[r²SCAN+rVV10] NaInS2(10-14) on a BAs(110) substrate: work of separation = 0.516 J/m², shortest distance across = 1.92 Å, interface dipole = -1.07 eV
[r²SCAN+rVV10] I4/mcm Ir3Si(110) on Cmc21 ZrGeTe4(010) (remark: this method failed a lab check: work of separation): work of separation = 2.70 J/m²